Simulation summary

In₂O₃ (Pbcn, orthorhombic) was studied in r2SCAN+rVV10, averaged at 300 K, where its ⟨m_h*⟩ equals 4.62 m_e.